Computed values

rev-vdW-DF2 run on step in which adsorbed CH3N(C)CH2 and adsorbed O react to give adsorbed CH3N(C)CH and adsorbed OH on Ru(0001) finished: C-H bond length in the transition state (breaking bond) = 1.43 Å, dTS(H-O), forming bond = 1.23 Å, abs(ν_imag) at the TS, rigid slab = 1538 1/cm, q_Bader(ads) at the TS = -1.20 e, ZPVE correction to the forward barrier height = -0.16 eV